Simulation summary

| Compound | System | Method | Remark | Result |
|---|---|---|---|---|
| polar o-phase (Pca21) Hf0.25Zr0.75O2 containing uncompensated O vacancies at a site concentration of 1.56% | zero stress, one Zr24Hf8O63 SQS supercell, coherent switching path through the t-phase | r2SCAN+rVV10 | - | volume per cation site (at the transition state) 33.72 Å³; calculated band gap (at the transition state) 1.6 eV |
| GaN:Mg,Nb (33.3 and 16.7 cat%, respectively), layered hexagonal structure with the layers fixed flat | zero stress, one Ga24Mg16Nb8N48 special quasirandom structure (SQS) | r2SCAN+rVV10 | - | volume per cation site 23.10 Å³; c/a ratio 1.282 |
| t-Hf0.5Zr0.5O2:Sr (P42/nmc) with 3.12% Sr on the cation sublattice and 1.56% charge-compensating V_O on the O sublattice | in-plane cell vectors of the polar phase's (001) plane scaled by -3% biaxial strain, own orientation of lowest energy, one special quasi-random Zr16Hf15SrO63 cell | r2SCAN+rVV10 | - | volume per cation site 32.75 Å³; mean in-plane stress (positive if tensile) -9.8 GPa |
| polar orthorhombic (Pca21) Hf0.5Zr0.5O2 with Cd on 3.12% of the cation sites and compensating vacancies on 1.56% of the O sites | stress-free, one quasi-random Zr16Hf15CdO63 cell, lowest unconstrained path found for polarization reversal in 32 formula units | r2SCAN+rVV10 | - | volume per cation site (at the transition state) 33.59 Å³; calculated band gap (at the transition state) 4.1 eV |
| wurtzite AlN with Mg on 8.33% of the cation sites and Ti on 8.33% of the cation sites | (0001) film at 0% biaxial strain, one quasi-random Al40Mg4Ti4N48 cell | r2SCAN+rVV10 | - | volume per cation site 21.35 Å³; c/a ratio 1.582; mean internal parameter u 0.3849; mean in-plane stress (positive if tensile) 0.0 GPa |
| strontium-doped ZrO2, antipolar orthorhombic phase (Pbca), 9.38% of cation sites doped, 4.69% of oxygen sites vacant as compensation | zero stress, one Zr29Sr3O61 special quasirandom structure (SQS) | r2SCAN+rVV10 | - | volume per cation site 34.71 Å³ |
| antipolar orthorhombic (Pbca) Hf0.5Zr0.5O2 with Y on 6.25% of the cation sites and compensating vacancies on 1.56% of the O sites | clamped to the polar phase's (001) plane at +3% biaxial strain, in its own lowest orientation, one quasi-random Hf15Zr15Y2O63 cell | r2SCAN+rVV10 | - | volume per cation site 34.65 Å³; mean in-plane stress (positive if tensile) 10.3 GPa |
| t-Hf0.5Zr0.5O2:Al (P42/nmc) with 18.8% Al on the cation sublattice and 4.69% charge-compensating V_O on the O sublattice | zero stress, one Hf13Zr13Al6O61 special quasirandom structure (SQS) | r2SCAN+rVV10 | the tetragonal cell is distorted, and is tetragonal only on average | volume per cation site 32.35 Å³ |